DFT results

CuCl2(s) (space group C2/m), etch reaction CuCl2(s) + CO(g) → CuCl2(CO)(g)
functional: r²SCAN+rVV10
overall reaction energy per removed atom: 1.21 eV

α-AlF3(01-12) with one added AlF3 unit, reaction Al* + 3 F* + HI(g) → AlF2I(g) + HF(g) at the added Al atom (originally bonded to 5 F), 1.92 nm² cell
functional: RPBE//r²SCAN+rVV10
remark: r2SCAN+rVV10 missed its lab check on which materials etch
overall reaction energy per removed atom: 2.09 eV

InF3(01-12), reaction In* + 3 F* + CH4(g) → In vacancy + InF2(CH3)(g) + HF(g) at a top In atom (originally bonded to 6 F), 1.17 nm² supercell
functional: HSE06-D3(BJ)//r²SCAN+rVV10
remark: r2SCAN+rVV10 missed its lab check on which materials etch
overall reaction energy per removed atom: 5.15 eV

amorphous Al2O3 with 7.2 F per nm², reaction Al* + 3 F* + Al(CH3)3(g) → Al vacancy + AlF2(CH3)(g) + AlF(CH3)2(g) at a top Al atom (originally bonded to 2 O and 2 F), 1.11 nm² cell
functional: RPBE//r²SCAN+rVV10
remark: r2SCAN+rVV10 missed its lab check on which materials etch; one patch of a glass that a learned potential made; the surface is metastable, as it has a lower form
overall reaction energy per removed atom: 1.32 eV

MgF2(110), reaction Mg* + 2 F* + 2 Hacac(g) → Mg vacancy + Mg(acac)2(g) + 2 HF(g) at a top Mg atom (originally bonded to 5 F), 1.58 nm² cell
functional: r²SCAN+rVV10
remark: this method missed its lab check on which materials etch
overall reaction energy per removed atom: 4.62 eV

amorphous form of ZrF4, reaction Zr* + 4 F* + 2 SiCl4(g) → Zr vacancy + ZrF2Cl2(g) + 2 SiFCl3(g) at a top Zr atom (originally bonded to 6 F), 1.39 nm² supercell
functional: rev-vdW-DF2//r²SCAN+rVV10
remark: r2SCAN+rVV10 missed its lab check on which materials etch; one site of one small amorphous model
overall reaction energy per removed atom: 1.89 eV

SnF4(001), reaction Sn* + 4 F* + SiCl4(g) → Sn vacancy + SnF3Cl(g) + SiFCl3(g) at a top Sn atom (originally bonded to 6 F), 1.65 nm² cell
functional: r²SCAN+rVV10
remark: this method missed its lab check on which materials etch
overall reaction energy per removed atom: 3.60 eV

MgCl2(10-14), reaction Mg* + 2 Cl* + 2 iPrOH(g) → Mg vacancy + Mg(OiPr)2(g) + 2 HCl(g) at a top Mg atom (originally bonded to 5 Cl), 1.56 nm² cell
functional: HSE06-D3(BJ)//r²SCAN+rVV10
remark: r2SCAN+rVV10 missed its lab check on which materials etch
overall reaction energy per removed atom: 5.27 eV

HfF4(100), reaction Hf* + 4 F* + 3 Al(CH3)3(g) → Hf vacancy + HfF(CH3)3(g) + 3 AlF(CH3)2(g) at a top Hf atom (originally bonded to 6 F), 1.52 nm² cell
functional: RPBE//r²SCAN+rVV10
remark: r2SCAN+rVV10 missed its lab check on which materials etch
overall reaction energy per removed atom: 1.64 eV

fluorinated β-Ga2O3 (010) surface with an F coverage of 11.6 nm⁻², reaction Ga* + 3 F* + 2 N2H4(g) → Ga vacancy + GaF3(N2H4)2(g) at a top Ga atom (originally bonded to 3 F and 2 O), 1.37 nm² supercell
functional: HSE06-D3(BJ)//r²SCAN+rVV10
remark: not checked against measurements; the surface is metastable, as it has a lower form
overall reaction energy per removed atom: 1.71 eV

GaF3(01-12) (6-fold coordinated site), reaction Ga* + 3 F* + 2 CH4(g) → Ga vacancy + GaF(CH3)2(g) + 2 HF(g) at a top Ga atom (originally bonded to 6 F), 2.01 nm² supercell
functional: RPBE//r²SCAN+rVV10
remark: r2SCAN+rVV10 missed its lab check on which materials etch
overall reaction energy per removed atom: 3.57 eV

LaF3(s) (space group P-3c1), etch reaction LaF3(s) + 2 iPrOH(g) → LaF(OiPr)2(g) + 2 HF(g)
functional: rev-vdW-DF2//r²SCAN+rVV10
remark: only r2SCAN+rVV10 has a lab check's verdict
overall reaction energy per removed atom: 5.14 eV

am-HfO2 with 6.7 F per nm² of surface, reaction Hf* + 4 F* + HI(g) → Hf vacancy + HfF3I(g) + HF(g) at a top Hf atom (originally bonded to 5 F and 1 O), 1.19 nm² supercell
functional: r²SCAN+rVV10
remark: this method missed its lab check on which materials etch; one patch of a glass that a learned potential made; the surface is metastable, as it has a lower form
overall reaction energy per removed atom: 4.63 eV

ScF3(100) at its sixfold site, reaction Sc* + 3 F* + 3 Al(CH3)3(g) → Sc vacancy + Sc(CH3)3(g) + 3 AlF(CH3)2(g) at a top Sc atom (originally bonded to 6 F), 1.62 nm² cell
functional: ωB97M-V//r²SCAN+rVV10
remark: r2SCAN+rVV10 missed its lab check on which materials etch; includes a rearrangement of the surface; the vacancy's form may be peculiar to r2SCAN+rVV10
overall reaction energy per removed atom: 6.17 eV

CoCl2(10-14), reaction Co* + 2 Cl* + CO(g) → Co vacancy + CoCl2(CO)(g) at a top Co atom (originally bonded to 5 Cl), 1.49 nm² supercell
functional: HSE06-D3(BJ)//r²SCAN+rVV10
remark: not checked against measurements; another spin state is close in energy
overall reaction energy per removed atom: 2.95 eV

amorphous HfOF2, reaction Hf* + 4 F* + 4 SiCl4(g) → Hf vacancy + HfCl4(g) + 4 SiFCl3(g) at a top Hf atom (originally bonded to 6 F), 1.39 nm² cell
functional: RPBE//r²SCAN+rVV10
remark: r2SCAN+rVV10 missed its lab check on which materials etch; one site of one small amorphous model
overall reaction energy per removed atom: -0.18 eV